compound & space group & system & functional & remark & result \\
\hline
polar orthorhombic (Pca21) Hf0.5Zr0.5O2 with W on 12.5% of the cation sites and compensating vacancies on 6.25% of the cation sites & - & stress-free, one quasi-random Zr14Hf12W4O64 cell, uniform polarization reversal with the polar and spacer layers swapping roles & r2SCAN+rVV10 & not checked against measurements; the polar phase is strongly distorted & ΔEsw (switching barrier) 52.7 meV per formula unit; energy of the polarization-reversed state with respect to the starting state, for a fixed dopant arrangement 41.4 meV per formula unit; c-axis spontaneous polarization, half the polarization change on switching 42.0 μC cm⁻² \\
the gas-phase reaction AlH2Cl → AlH2 + Cl & - & - & a collision-limit estimate on CCSD(T)//PBE0-D3(BJ) with Lindemann falloff & not checked against measurements & log10(k_max / s⁻¹) at 300 °C in 100 Pa N2, with k_max an upper bound on the rate constant -32.4 \\
Cu2O(100) with 5.6 bridging OH per nm² (a model of copper's native oxide) & - & reaction Mo(cht)(CO)3 → Mo(cht)(CO)2* + CO (Mo(cht)(CO)3 = tricarbonyl(cycloheptatriene)molybdenum), 1.43 nm² cell, gas at 10 Pa & transition-state theory on optB88-vdW//r2SCAN+rVV10 & r2SCAN+rVV10 missed its lab check on sticking probabilities & common logarithm of the net per-site reaction rate in s⁻¹ at 150 °C, competition from other reactions ignored -8.1; common logarithm of the net per-site reaction rate in s⁻¹ at 250 °C, competition from other reactions ignored -6.9; common logarithm of the net per-site reaction rate in s⁻¹ at 350 °C, competition from other reactions ignored -6.1; common logarithm of the net per-site reaction rate in s⁻¹ at 450 °C, competition from other reactions ignored -5.5 \\
amorphous Si2N2O & - & reaction Si-N + HF → Si-F + H-N of one molecule with one Si-N bond, lowest found in a search over such bonds & rev-vdW-DF2 on r2SCAN+rVV10 geometries & the same calculation in r2SCAN+rVV10 missed its lab check on reaction energies; a learned potential made the glass; the attacked bond doesn't fully break & reaction energy relative to the gas-phase molecule and the pristine glass (negative = exothermic) -1.26 eV \\
ordered PbZr0.5Ti0.5O3 & R3m & As(O), occupying Wyckoff position 9b, surrounded by 1 zirconium, 1 titanium and 1 lead atoms at 2.19 Å on average & G₀W₀@r2SCAN + r2SCAN relaxation energies & an unsure finite-size correction; the host's gap is unsure; not converged with the cell's size; not checked against measurements & (+5/+3) level relative to the valence band maximum 2.19 eV \\
aqueous cleavage of the Hf-O bond of Hf(OH)3-OTi(OH)3 (a cluster model of doped or mixed HfO2) by HF2⁻ & - & 3 additional explicit waters, etchant concentration 1 mol/L, via initial coordination of the entering group to the metal & LC-ωPBE-D3(BJ)/SMD//B3LYP-D4 & this method missed its lab check; includes the metal's uptake of water; the metal may hold too few waters; forms with a further bridge, which can be much lower, were left out & Gibbs free energy of association of the separated reactants into the reactant complex at 25 °C -20.1 kJ/mol; ΔG(INT1) at 25 °C relative to separated reactants (scissile bond intact, incoming non-water ligand coordinated to the metal) -87.2 kJ/mol; ΔG_TS2 relative to the free reactants (Hf-F bond forming, T = 25 °C) -46.9 kJ/mol; Gibbs free energy of the second intermediate (bond intact, new non-water ligand on the metal) relative to the separated reactants at 25 °C -118.0 kJ/mol; free energy at 25 °C of the third activated complex (3 hydrogen transfers) with the separated reactants taken as zero -60.5 kJ/mol; free-energy change from the separated reactants to the third intermediate at 25 °C (scissile bond intact, incoming non-water group coordinated to the metal) -101.4 kJ/mol \\
reaction SiH3N(CH3)2* → N(CH3)2* + SiH3* on Si-terminated IrSi(011) (axes b < a < c) precovered with 3.8 PF3 per nm² & - & simulation cell of 1.57 nm² in the surface plane & rev-vdW-DF2 & this method missed its lab check on clean surfaces' barriers; only an estimate, as no saddle converged & activation energy from the adsorbed reactant 1.49 eV; apparent activation energy relative to the gas-phase reactant 0.76 eV \\
transition state of the gas-phase oxygen transfer PtCl2(CO) + N2O → PtOCl2(CO) + N2 & - & elementary step 2/2, S = 1 spin surface & ωB97X-D3(BJ) & - & absolute frequency of the imaginary mode 272 cm^-1; Hirshfeld charge of the first reactant fragment 0.32 e; total spin population on the atoms of the first reactant 1.04 \\